DFT results

Within r2SCAN+rVV10, InBa3O (space group Pm-3m) is found to have a reflectance (450 nm) of 38 %, a reflectance (550 nm) of 37 %, a reflectance (633 nm) of 38 % and a reflectance (650 nm) of 39 %.

G-phase Ni16Zr6Ge7 was studied in r²SCAN, where its reflectance (450 nm) equals 49 %, its reflectance (550 nm) equals 54 %, its reflectance (633 nm) equals 57 % and its reflectance (650 nm) equals 57 %.

Within r²SCAN, LaNi2 (space group P6/mmm) is found to have a reflectance (450 nm) of 59 %, a reflectance (550 nm) of 59 %, a reflectance (633 nm) of 57 % and a reflectance (650 nm) of 57 %.

Within r²SCAN, In2Rh2Ba (space group P4/nmm) is found to have a reflectance (450 nm) of 52 %, a reflectance (550 nm) of 59 %, a reflectance (633 nm) of 59 % and a reflectance (650 nm) of 59 %.

AgPtY2 (space group Pmc2_1) was studied in r²SCAN, where its reflectance (450 nm) equals 43 %, its reflectance (550 nm) equals 47 %, its reflectance (633 nm) equals 54 % and its reflectance (650 nm) equals 55 %.

Within r²SCAN, Ga3Au4Sr2Sb (space group P-4m2) is found to have a reflectance (450 nm) of 54 %, a reflectance (550 nm) of 62 %, a reflectance (633 nm) of 63 % and a reflectance (650 nm) of 63 %.

Zn2Ag3 (space group C2/c) was studied in r²SCAN, where its reflectance (450 nm) equals 67 %, its reflectance (550 nm) equals 78 %, its reflectance (633 nm) equals 84 % and its reflectance (650 nm) equals 85 %.

In9Ag2Sr3 (space group Immm) was studied in r²SCAN, where its reflectance (450 nm) equals 65 %, its reflectance (550 nm) equals 64 %, its reflectance (633 nm) equals 64 % and its reflectance (650 nm) equals 65 %.

Within r²SCAN, Cu8Mg (space group I4/mmm) is found to have a reflectance (450 nm) of 55 %, a reflectance (550 nm) of 65 %, a reflectance (633 nm) of 82 % and a reflectance (650 nm) of 85 %.

SrCuAgAs2 (space group P4/nmm) was studied in r²SCAN, where its reflectance (450 nm) equals 41 %, its reflectance (550 nm) equals 35 %, its reflectance (633 nm) equals 25 % and its reflectance (650 nm) equals 32 %.

Rh3Ni3MgP4 (space group P-6m2) was studied in r²SCAN, where its reflectance (450 nm) equals 46 %, its reflectance (550 nm) equals 48 %, its reflectance (633 nm) equals 47 % and its reflectance (650 nm) equals 48 %.

Within r2SCAN+rVV10, CuAu-type InCuSe2 is found to have a reflectance (450 nm) of 26 %, a reflectance (550 nm) of 27 %, a reflectance (633 nm) of 29 % and a reflectance (650 nm) of 30 %.

Ga3Ni2La2 (space group C2/m) was studied in r²SCAN, where its reflectance (450 nm) equals 50 %, its reflectance (550 nm) equals 56 %, its reflectance (633 nm) equals 55 % and its reflectance (650 nm) equals 55 %.

Mg2YGeN (space group P4/mmm) was studied in r²SCAN, where its reflectance (450 nm) equals 46 %, its reflectance (550 nm) equals 42 %, its reflectance (633 nm) equals 40 % and its reflectance (650 nm) equals 40 %.

Within r²SCAN, In2Au2Ba (space group Pnma) is found to have a reflectance (450 nm) of 48 %, a reflectance (550 nm) of 54 %, a reflectance (633 nm) of 66 % and a reflectance (650 nm) of 67 %.

Al10Ru2Sr (space group Cmcm) was studied in r²SCAN, where its reflectance (450 nm) equals 59 %, its reflectance (550 nm) equals 58 %, its reflectance (633 nm) equals 56 % and its reflectance (650 nm) equals 55 %.

Within r²SCAN, Zn2NiMg2 (space group Ibam) is found to have a reflectance (450 nm) of 66 %, a reflectance (550 nm) of 70 %, a reflectance (633 nm) of 73 % and a reflectance (650 nm) of 73 %.

Within r²SCAN, Al2Zn2Ag5 (space group P-1) is found to have a reflectance (450 nm) of 66 %, a reflectance (550 nm) of 68 %, a reflectance (633 nm) of 69 % and a reflectance (650 nm) of 69 %.

Within r²SCAN, Al3Cr4 (space group I4/mmm) is found to have a reflectance (450 nm) of 52 %, a reflectance (550 nm) of 52 %, a reflectance (633 nm) of 54 % and a reflectance (650 nm) of 54 %.

AuPt8Y3 (space group R3m) was studied in r²SCAN, where its reflectance (450 nm) equals 58 %, its reflectance (550 nm) equals 58 %, its reflectance (633 nm) equals 53 % and its reflectance (650 nm) equals 52 %.

MgAu3Ga (space group Pmmn) was studied in r²SCAN, where its reflectance (450 nm) equals 62 %, its reflectance (550 nm) equals 71 %, its reflectance (633 nm) equals 69 % and its reflectance (650 nm) equals 68 %.

Within r2SCAN+rVV10, La4NBrCl4 (space group C2/m) is found to have a reflectance (450 nm) of 13 %, a reflectance (550 nm) of 27 %, a reflectance (633 nm) of 44 % and a reflectance (650 nm) of 43 %.

Within r²SCAN, InZn2 (space group Fd-3m) is found to have a reflectance (450 nm) of 94 %, a reflectance (550 nm) of 95 %, a reflectance (633 nm) of 95 % and a reflectance (650 nm) of 95 %.

Ru2ScSi (space group P4/mmm) was studied in r²SCAN, where its reflectance (450 nm) equals 43 %, its reflectance (550 nm) equals 42 %, its reflectance (633 nm) equals 40 % and its reflectance (650 nm) equals 40 %.